[DFT-r2SCAN] Ni2PdPtMn2 [#123]: electronic density of states near the Fermi level (within about 0.2 eV) = 0.556 states/eV per atom, near-EF spin polarization = -44.73 %, VRH shear modulus G = 70.57 GPa, Hill Young's modulus EH = 185.9 GPa, stiffness matrix element C11 = 284.1 GPa, stiffness matrix element C12 = 79.09 GPa
[PET-OMAD-S (machine-learned potential)] GaMn3Sc2 [#166], at 5 GPa: mean atomic volume = 13.6 Å³/atom
[PBEsol+DMFT] Zr3Fe2Cu [P4/mmm]: largest lasting magnetic moment of any d shell in the paramagnetic regime = 0.338 μ_B, max. instantaneous d moment = 1.718 μ_B, m*/m_band = 1.281
[DFT (LDA)] CuPdLa2O6 [#148], +1% biaxial strain in the (0001) plane: electronic density of states near the Fermi level (within about 0.2 eV) = 0.535 states/eV per atom